Computed values

compound & symmetry & system & method & ionization energy [eV] \\
\hline
(110)-oriented SnSSe surface & F-43m, cubic & 9.4 Å thin film & HISS & 6.46 \\
SrCuCo2F8 & Cmmm & (010) surface, 10.8 Å film & HISS & 7.91 \\
PdAgF4 & P21/c & (001) surface, 11.2 Å film & HLE17 & 9.03 \\
Cs2Se & - & (010) film, about 10 Å thick, with Tl for the outermost Cs & HSEsol & 4.70 \\
(110)-oriented MgSnBi2 surface & I-42d, tetragonal & 14.2 Å thin film & PBEsol+D3(BJ) & 4.32 \\
(010)-oriented Mg2Cd3Se2Te3 surface & Imm2, orthorhombic & 4.5 Å thin film & DFT (r2SCAN) & 5.85 \\
(001)-oriented RbO3 surface & P2_1/c, monoclinic & 7.4 Å thin film & DFT-PBEsol & 4.15 \\
(11-20)-oriented KN3 surface & R-3m, rhombohedral & 8.3 Å thin film & r2SCAN+rVV10 & 5.09 \\
(100)-oriented CdZnSSe surface & Pmn2_1, orthorhombic & 14.2 Å thin film & DFT-PBEsol & 5.85 \\
NbOBr2 & - & In substituting for Nb in a sheet, 1 in 8 & DFT (r2SCAN) & 5.84 \\
InAlAsSb & P3m1 & (11-20) surface, 8.6 Å film & DFT (r2SCAN) & 5.19 \\
ZrSnS4 & - & neutral Sn-on-Zr antisite defect (Sn(Zr)) in a sheet, 36-atom supercell & hybrid DFT (HSE06) & 7.32 \\